Computed values

| formula | space group | functional | remark | magnetization M [μB per atom] |
|---|---|---|---|---|
| sodium cobalt platinum oxide (NaCoPtO<sub>4</sub>) | P4<sub>1</sub>22 | DFT (r2SCAN) | - | 0.00 |
| gallium molybdenum oxide (GaMoO<sub>4</sub>) | I4<sub>1</sub>md | r2SCAN+U | - | 0.00 |
| lithium tin nitride (LiSn<sub>2</sub>N<sub>3</sub>) | Cmc2<sub>1</sub> | DFT (r2SCAN) | - | 0.00 |
| Ac4AsS3 | R-3m | DFT (r2SCAN) | - | 0.00 |
| GeTa<sub>2</sub>O<sub>6</sub> | C2/c | DFT (r2SCAN) | - | 0.00 |
| TiBr2 | P63/mmc | r2SCAN+D4 | - | 0.00 |
| intermetallic HfTi<sub>3</sub>Ir<sub>4</sub>Sn<sub>4</sub> | P-43m | DFT (r2SCAN) | - | 0.28 |
| K<sub>2</sub>SnSbCl | P3m1 | r2SCAN+rVV10 | - | 0.00 |
| iron nickel beryllium boride (FeNi<sub>2</sub>BeB<sub>2</sub>) | Fmm2 | DFT (r2SCAN) | - | 0.00 |
| barium copper oxide (BaCu<sub>10</sub>O<sub>6</sub>) | P4<sub>2</sub>2<sub>1</sub>2 | r2SCAN+U | - | 0.00 |
| titanium vanadium boride (TiVB<sub>2</sub>) | Amm2 | DFT (r2SCAN) | - | 0.00 |
| copper selenide (Cu<sub>4</sub>Se<sub>3</sub>) | R-3m | optB86b-vdW | - | 0.00 |
| thallium erbium selenide (TlErSe<sub>2</sub>) | R-3m | r2SCAN+rVV10 | 4f moments left out | 0.00 |
| nitrosonium hexafluoroarsenate | R3 | r2SCAN+rVV10 | - | 0.00 |
| scandium niobium selenide (ScNb<sub>3</sub>Se<sub>6</sub>) | P6<sub>3</sub>22 | r2SCAN+rVV10 | - | 0.00 |
| Ge<sub>4</sub>As<sub>2</sub>Te<sub>7</sub> | R3m | r2SCAN+rVV10 | - | 0.00 |
| beryllium orthovanadate | R3 | DFT (r2SCAN) | - | 0.00 |
| HgZn<sub>3</sub>Se<sub>2</sub>S<sub>2</sub> | Fmm2 | hybrid DFT (HSE06) | - | 0.00 |
| LiPtSbS<sub>3</sub> | P2<sub>1</sub>2<sub>1</sub>2<sub>1</sub> | r2SCAN+rVV10 | - | 0.00 |
| indium aluminum antimonide (In<sub>2</sub>AlSb<sub>3</sub>) | I-4m2 | r2SCAN+rVV10 | - | 0.00 |
| magnesium germanium arsenide | Pna2<sub>1</sub> | hybrid DFT (HSE06) | - | 0.00 |
| intermetallic NiPt<sub>2</sub>In<sub>6</sub> | I4/mmm | DFT (r2SCAN) | - | 0.00 |
| calcium tin oxide (Ca<sub>2</sub>Sn<sub>3</sub>O<sub>8</sub>) | R-3m | DFT (r2SCAN) | - | 0.00 |
| Ca5Zr3Nb2C4O6 | R-3m | DFT (r2SCAN) | - | 0.00 |
| Ti2ReSi6 | C222 | DFT (r2SCAN) | - | 0.00 |
| trigonal GST124 | - | r2SCAN+rVV10 | - | 0.00 |
| tantalum nitride (Ta<sub>3</sub>N) | R-3c | DFT (r2SCAN) | - | 0.00 |
| titanium tungsten phosphide (TiWP<sub>2</sub>) | P-6m2 | DFT (r2SCAN) | - | 0.00 |
| Tl2Pb2ZrO5 | C2/m | r2SCANh | - | 0.00 |
| gadolinium silver oxide (GdAgO<sub>3</sub>) | Pbcm | DFT (r2SCAN) | - | 0.00 |
| Mn<sub>4</sub>AsTe<sub>3</sub> | P-43m | DFT (r2SCAN) | - | 0.00 |
| intermetallic HfBi | P4/nmm | r2SCAN+D4 | - | 0.00 |